DFT results

r2SCAN+rVV10 run on Li5Al6H4 (space group R-3m) finished: average volume per atom = 11.8 Å³/atom
DFT-r2SCAN run on rhombohedral ordered Rb0.5K0.5TaO3 (space group R3m) finished: optical dielectric constant calculated with r2SCAN = 4.85
r2SCAN+rVV10 run on monoclinic NaLiZnBr4 (space group Pc) finished: maximum thickness-extensional electromechanical coupling k_t² = 14.5 %, highest longitudinal piezoelectric stress constant = 0.37 C/m2, maximum effective transverse piezoelectric coefficient e31,f = 0.41 C/m2, maximum energy harvesting figure of merit e31,f²/ε = 3.3 GPa, hydrostatic charge constant (dh) = 1.0 pC/N, max. thickness-shear k² = 34.3 %
DFT-HSE06 run on trigonal KAsP2O8 (space group P-3) finished: calculated band-gap energy = 5.42 eV
r2SCAN+rVV10 run on Na2BaCu3P3 (space group P-6m2) finished: solar absorptance of a flat surface = 54 %, −ε1/ε2 at 633 nm = 0.00, reflectance at 633 nm = 39 %
r2SCAN+rVV10 with independent particles and HSE06's gap, where absorption reaches 1 per μm run on In2HfBr6 (space group P-3) (remark: by direct transitions alone, 0.39 eV above the indirect gap) finished: photon energy at α = 1 × 10⁴ cm⁻¹ = 3.48 eV
r2SCAN+rVV10 run on tetragonal Cs2HgI2F2 (space group I4/mmm) finished: bulk modulus B = 20 GPa
r2SCAN+rVV10 run on orthorhombic BaPdTi2O6 (space group Cmmm) finished: crystal density = 4.43 g/cm3, E_coh per atom = 6.03 eV atom⁻¹
DFT-r2SCAN run on rhombohedral K2(NO3)I (space group R32) finished: total magnetic moment per atom = 0.00 μB/atom
r2SCAN+rVV10 run on CuNbOCl4 (space group C2) finished: enthalpy of formation = -1.52 eV atom⁻¹
DFT-r2SCAN run on orthorhombic ScPdZn (space group Cmcm) finished: minimum eigenvalue of the electron-phonon resistivity tensor ρe-ph at room temperature = 12.06 μΩ·cm, ratio of the largest to the smallest principal resistivity = 1.89, phonon-limited resistivity at 77 K from the Ziman formula (r2SCAN) = 2.91 μΩ·cm, temperature coefficient of the phonon-limited resistivity at room temperature in r2SCAN = 0.358 % per K, Drude momentum relaxation time at room temperature calculated with r²SCAN = 11.8 fs, unscreened plasma frequency ωp from the r²SCAN functional = 4.86 eV
DFT-r2SCAN run on hexagonal LuAlSi (space group P-6m2) finished: total magnetic moment per atom = 0.00 μB/atom